crystal & space group & case & functional & result \\
\hline
monoclinic Ga2O3 & - & S atom occupying an O lattice site adjacent to a N atom occupying an O lattice site, charge +3, at a 3-fold site of O, C1 symmetry, atom: the defect's S, with 1 N, 1 O and 2 Ga as neighbours & r²SCAN & highest single-atom vibrational wavenumber with all other atoms frozen 563 cm⁻¹; ν̃_E (intermediate-stiffness axis, all other atoms fixed) 471 cm⁻¹; lowest vibrational wavenumber from the single-atom partial Hessian (all other atoms frozen) 402 cm⁻¹ \\
Al1 N1 & - & O atom occupying a N lattice site adjacent to a C atom occupying a N lattice site, charge 0, Cs symmetry, atom: the defect's O, with 4 Al as neighbours & r²SCAN & highest single-atom vibrational wavenumber with all other atoms frozen 487 cm⁻¹; ν̃_E (intermediate-stiffness axis, all other atoms fixed) 481 cm⁻¹; lowest vibrational wavenumber from the single-atom partial Hessian (all other atoms frozen) 435 cm⁻¹ \\
c-In2O3 & - & W atom occupying an In lattice site adjacent to an Al atom occupying an In lattice site, charge +3, C1 symmetry, atom: the defect's Al, with 5 O as neighbours & r²SCAN & highest single-atom vibrational wavenumber with all other atoms frozen 448 cm⁻¹; ν̃_E (intermediate-stiffness axis, all other atoms fixed) 378 cm⁻¹; lowest vibrational wavenumber from the single-atom partial Hessian (all other atoms frozen) 332 cm⁻¹ \\
4H-SiC & P63mc & Mg on Si's site, 4H polytype, charge +1, C3v symmetry, atom: the defect's Mg, with 4 C as neighbours & r²SCAN & highest single-atom vibrational wavenumber with all other atoms frozen 348 cm⁻¹; ν̃_E (intermediate-stiffness axis, all other atoms fixed) 344 cm⁻¹; lowest vibrational wavenumber from the single-atom partial Hessian (all other atoms frozen) 305 cm⁻¹ \\
C & Fd-3m & Mg on C's site next to N on C's site, charge -1, C3v symmetry, atom: the defect's N, with 3 C and 1 Mg as neighbours & HSE06 at r2SCAN's lattice & highest single-atom vibrational wavenumber with all other atoms frozen 950 cm⁻¹ \\